Simulation summary

CoCuTe4 (001) [P21/c, monoclinic], film thickness 6.3 Å; PBEsol; WF: 4.65 eV
Mg2Sn2As3 [R3m, rhombohedral]; r2SCAN; average DOS within approximately ±0.4 eV of the Fermi level: 0.321 states/eV per atom
Ru2GeSi [P21, monoclinic]; PET-OMAD-S (machine-learned potential); E_f: -0.51 eV/atom
B20 NiSi (001) [P213, cubic], film thickness 4.5 Å; LDA; average DOS within approximately ±0.2 eV of the Fermi level: 0.413 states/eV per atom
CuInSnO4 [Imma, orthorhombic]; PBEsol; net spin moment: 0.03 Bohr magnetons per atom
InAl2GaS6 [R3, rhombohedral], neutral point defect In_Al (site 1 of 2), 30 atoms/cell; RPBE+D3; calculated largest E_g near the Fermi energy: 1.884 eV; calculated E_gap (HOMO-LUMO): 1.884 eV
Bi2Sb2Se3Te3 [C2/m, monoclinic]; HSEsol (remark: doubtful: it includes the strain energy of another functional's geometry); alloy formation enthalpy from the C2/m parent compounds Sb4Se3Te3 and Bi4Se3Te3: -2.103 meV/atom
MgCd3Zn4O8 [P3m1, trigonal]; MACE-MPA-0 (machine-learned potential); E_f: -1.53 eV/atom
Sn2CGe [P3m1, trigonal]; PBE; average DOS within approximately ±0.2 eV of the Fermi level: 0.225 states/eV per atom; mean Fermi speed: 3.838 10⁵ m/s
zinc blende SnC (110) [F-43m, cubic], film thickness: 7.1 Å, termination: H; LDA; calculated energy band gap: 2.10 eV
Mo3Se4 [R-3m, rhombohedral], two-dimensional (2D) nanosheet, 1-layer; PBE+D3(BJ); E_f: -0.17 eV/atom
PbI2 (001) [P42/mnm, tetragonal], film thickness 4.7 Å; PBE; VBM depth below vacuum: 6.11 eV